| formula | symmetry | system | method | remark | result |
|---|---|---|---|---|---|
| TaSi4C5 | R3m, No. 160 | neutral antisite Si on the C sublattice (Si_C) (site 5 of 5), supercell size: 40 atoms | DFT-r2SCAN | - | density of states N(E) averaged over approximately E_F ± 0.4 eV 0.208 states/eV per atom |
| HfGe2 | - | slab cut parallel to the (001) plane, thickness ~9 Å, Lu replacing the outermost Hf atoms | SCAN | - | work function Φ 3.90 eV |
| Ag | - | slab cut parallel to the (001) plane, thickness ~10 Å, Ni replacing the outermost Ag atoms | DFT (LDA) | - | net magnetic moment μ 0.21 Bohr magnetons per atom |
| AgBiPCl | - | isolated sheet, at an in-plane biaxial strain of +1% | BLYP | - | calculated HOMO-LUMO gap 0.146 eV |
| Mn3CuC | R-3m, No. 166 | - | DFT-PBEsol | - | average volume per atom 10.8 Å3/atom |
| ordered PtSn0.5Si0.5 | Pmn2_1, No. 31 | - | DFT (LDA) | - | density of states N(E) averaged over approximately E_F ± 0.2 eV 0.284 states/eV per atom |
| Au3Zn | Pm-3m | - | DFT-PBEsol | - | density of states N(E) averaged over approximately E_F ± 0.2 eV 0.320 states/eV per atom; average Fermi velocity 9.726 10⁵ m/s |
| Ni3IrGe2Si2 | I4mm | (100) surface, 9.3 Å film | DFT-r2SCAN | - | density of states N(E) averaged over approximately E_F ± 0.2 eV 0.388 states/eV per atom |
| AlAs | - | slab cut parallel to the (001) plane, thickness ~8 Å, Ga replacing the outermost Al atoms | optB88-vdW | - | density of states N(E) averaged over approximately E_F ± 0.2 eV 0.459 states/eV per atom |
| PdNiGe2 | Pmc2_1, No. 26 | (010) surface plane, t_film = 18.0 Å | DFT-r2SCAN | - | work function Φ 4.25 eV |
| BaB6 | Pm-3m, No. 221 | Sr atom occupying a Ba lattice site (Sr_Ba), on 1 of 4 sublattice sites | DFT-HSE06 | - | calculated widest band gap in the vicinity of the Fermi level 0.287 eV; calculated HOMO-LUMO gap 0.287 eV |
| Ge3Sb2Se6 | Cm, No. 8 | Sn atom occupying a Sb lattice site (Sn_Sb) (site 1 of 2), on 1 of 6 sublattice sites | rVV10 | - | density of states N(E) averaged over approximately E_F ± 0.4 eV 0.150 states/eV per atom |
| WSeTe | P6_3mc, No. 186 | - | PBE+D3(BJ) | - | average volume per atom 21.9 Å3/atom |
| CrSiS3 | - | sheet | WC | not the ground state | net magnetic moment μ 0.60 Bohr magnetons per atom |
| ordered Cd0.25Hg0.25Zn0.5S | Cm, No. 8 | (010) surface plane, t_film = 5.9 Å | PBE+D3 | - | calculated lowest direct band-gap energy E_dir 2.047 eV |
| GaCCl | P-3m1, No. 164 | neutral antisite Cl on the C sublattice (Cl_C), 24-atom supercell, referenced to the pure elements | rev-vdW-DF2 | - | energy of formation 0.66 eV |
| L10 PdNi | - | (110) surface plane, t_film = 9.4 Å | r²SCAN+rVV10 | - | net magnetic moment μ 0.64 Bohr magnetons per atom |
| HfZr2N3 | P-3m1 | Nb substituting for Hf, 1 in 4 | DFT-PBE | - | lattice parameter a 3.229 Å; lattice constant c 7.912 Å; average of the 6 shortest interatomic distances from the doping site 2.285 Å; relative change in volume per atom -0.646 % |
| ZnAl2O4 spinel | Fd-3m | neutral O vacancy, 28-atom cell, from the pure elements | SevenNet-l3i5 (machine-learned potential) | - | energy of formation 6.25 eV |
| YSc2AlN4 | P2/m | - | DFT-r2SCAN | - | calculated energy gap 0.69 eV |
| rock-salt AlN | - | (110) surface plane, t_film = 7.2 Å | PET-OMat-S (machine-learned potential) | - | surface energy 3.13 J/m2 |
| SnSi | Pmma | (001) surface, 12.2 Å film, hydrogen-capped | DFT-PBE | - | conduction band minimum below the vacuum level 4.36 eV |
| Sc2InGaO6 | R3 | Zn substituting for Ga, 1 in 4 | PBE0 | - | calculated widest band gap in the vicinity of the Fermi level 4.481 eV; calculated HOMO-LUMO gap 0.000 eV; total spin magnetic moment of the cell 1 μB; largest atomic spin magnetic moment 0.130 μB |
| MgHgS2 | R3m | (11-20) surface, 6.1 Å film | DFT (LDA) | - | conduction band minimum below the vacuum level 4.29 eV |
| MgZn2O3 | Cmc2_1, No. 36 | N atom occupying an O lattice site (N_O) (site 2 of 3), x_N = 8.33% | DFT-PBE | - | total spin magnetic moment of the cell 1 μB; largest atomic spin magnetic moment 0.440 μB |
| Sr2ZrSnO6 | I4/m, No. 87 | - | DFT-PBE | doubtful | lowest Γ-point phonon frequency excluding acoustic modes (imaginary reported as negative) -82.87 cm⁻¹ |
| ordered InP0.4As0.4Sb0.2 | I-4m2, No. 119 | (100) surface plane, t_film = 8.6 Å | MACE-MPA-0+D3(BJ) (machine-learned potential) | - | surface energy 0.65 J/m2 |
| diamond-cubic Ge | - | - | DFT-PBE | - | density of states N(E) averaged over approximately E_F ± 0.4 eV 0.044 states/eV per atom; highest phonon frequency at q = 0 for the cell used in the calculation 276.4 cm⁻¹ |
| ReO3-type AlF3 | - | neutral interstitial F (F_i), in the fluorine-rich limit, using a cell of 32 atoms | revPBE | doubtful: it includes the strain energy of another functional's geometry | energy of formation 1.71 eV |
| Ta2NbC3 | P-3m1, No. 164 | neutral C vacancy (V_C) (next to 6 Ta), supercell size: 24 atoms | DFT-r2SCAN | - | density of states N(E) averaged over approximately E_F ± 0.4 eV 0.352 states/eV per atom |
| TiWAl6 | P4/mmm, No. 123 | neutral Ti vacancy (V_Ti), supercell size: 32 atoms | RPBE | - | density of states N(E) averaged over approximately E_F ± 0.4 eV 0.397 states/eV per atom |
| ordered Mg0.5Cd0.5Se | P3m1, No. 156 | (11-20) surface plane, t_film = 8.6 Å | AM05 | - | valence band maximum below the vacuum level 6.10 eV |